Simulation summary

According to PBEsol, Al2 Bi3 Ga1(010) surface (Imm2, no. 44) (20.2 Å slab) has an ionization potential of 4.3 eV. According to HSE06, a freestanding sheet of Bi4 S3 Te3 has an ionization potential of 6.0 eV. At the PBE+D3(BJ) level, Al3 Ga1 O6(11-20) surface (R-3, no. 148) (4.8 Å slab) shows an ionization potential of 6.9 eV. According to PBE, In1 Lu1 O3(100) surface (C2/m, no. 12) (17.5 Å slab) has an ionization potential of 6.2 eV. According to PBEsol+D3(BJ), wurtzite AlSb(11-20) surface (P63mc, no. 186) (13.0 Å slab) has an ionization potential of 5.0 eV. As measured, AlSb (F-43m) has an ionisation energy of 5.2 eV. According to r²SCAN, the (010) surface of HfMoAs2 (Imm2) (3.5 Å film) has an ionization potential of 5.2 eV. According to HSE06@PBE, Mg1 O2 Zn1(010) surface (Pmc21, no. 26) (16.8 Å slab) has an ionization potential of 6.6 eV. According to PBE, β-Ga2O3(100) surface (C2/m, no. 12) (17.9 Å slab) has an ionization potential of 7.1 eV. According to PBE+D3(BJ), a freestanding sheet of Mo1 S1 Se1 (Cm, no. 8) (N = 4 layers) (remark: doubtful) has an ionization potential of 5.1 eV. At the PBEsol level, Al1 F4 K1(100) surface (I-4m2, no. 119) (7.3 Å slab) shows an ionization potential of 9.1 eV. According to LDA, La1 O1 S1(110) surface (Cmce, no. 64) (5.4 Å slab) has an ionization potential of 4.0 eV. At the PBE+D3(BJ) level, a film with its surfaces parallel to the (100) planes of Ba1 Cl1 H1 (~9 Å thick, outermost Ba replaced by Sr) shows an ionization potential of 5.6 eV. At the r²SCAN level, a freestanding sheet of Bi3 Sb1 Se3 Te3 (remark: doubtful) shows an ionization potential of 5.9 eV. At the PBE level, the (010) surface of diaspore (HAlO2) (4.3 Å slab) shows an ionization potential of 8.6 eV. According to PBEsol, Bi1 Li1 Mg1(110) surface (F-43m, no. 216) (9.2 Å slab) (remark: doubtful: the cells may differ in a second way, such as a distortion that only some of them made, so their differences needn't come from the stated change) has an ionization potential of 4.1 eV. According to PBE+rVV10L, the (110) surface of zinc-blende GaSb (F-43m) (4.4 Å film) has an ionization potential of 4.8 eV. In experiments on it, the ionisation energy is 4.76 eV (single crystal, (110) face, photoelectric threshold).